First-principles data

[r²SCAN+rVV10] SiO2(0001) (α-quartz, 9.7 geminal SiOH/nm²), etch step (*O)SiF3 + HCl(g) + H2O(g) → *OH + H2O(g) + SiClF3(g) (HCl breaking the last Si-O back bond, with H2O as the proton's relay; once the site has reacted with 1 HF), 1.44 nm² cell (remark: a proton is already shared or passed in the adsorbed state): ZPE correction to the activation energy from the adsorbed state = 0.02 eV, ZPE correction to the coadsorption energy of both molecules before reaction = 0.23 eV
[r²SCAN+rVV10] hydroxylated anatase TiO2(001) surface with a terminal OH density of 4.7 nm⁻², reaction O-H* + SiH2(NEt2)2 → O-SiH2(NEt2)* + HNEt2 (first ligand exchange), 1.28 nm² cell (remark: the saddle covers only a later part of the step): zero-point correction to the activation barrier, from the start of the path = -0.08 eV, ZPE correction to the transition state energy, referenced to the separated reactants = 0.00 eV
[r²SCAN+rVV10] hydroxylated α-Al2O3(0001), with 15.3 bridging OH per nm², reaction O-H* + (O)2SiH(NMe2)* → (O)3SiH* + HNMe2 (later ligand exchange; following O-H* + SiH(NMe2)3 → O-SiH(NMe2)2* + HNMe2 and then O-H* + O-SiH(NMe2)2* → (O)2SiH(NMe2)* + HNMe2; the grafted Si is bonded to two O of the surface), 1.37 nm² cell: ZPE correction to the activation barrier = 0.00 eV, ZPE correction to the reaction energy, to the separated products = -0.04 eV
[r²SCAN+rVV10] OH/NH-terminated β-Si3N4(0001) (6.0 OH/nm², 6.0 NH/nm²), etch step (*N)2(*NH)SiF + HCl(g) → (*N)2SiClF···*NH2 (HCl adding across the Si-N back bond (to *NH)), 1.50 nm² cell (remark: the surface is metastable, as it has a lower form): ZPE correction to the activation energy from the adsorbed state = 0.10 eV, ΔE_ZPE of adsorption into the pre-reaction state = 0.06 eV